DFT results

Q: What does transition-state theory on HSE06-D3(BJ)//r2SCAN+rVV10 give for MoO2Cl2 adsorbed on bare amorphous HfO2 (1.19 nm² cell) (remark: not checked against measurements; one patch of a glass that a learned potential made)?
A: The Arrhenius activation energy of molecular desorption (250 °C) is 3.12 eV, the log10 of the rate constant of molecular desorption in s⁻¹ (150 °C) is -19.1, the log10 of the rate constant of molecular desorption in s⁻¹ (250 °C) is -12.0, the log10 of the rate constant of molecular desorption in s⁻¹ (350 °C) is -7.2 and the log10 of the rate constant of molecular desorption in s⁻¹ (450 °C) is -3.8.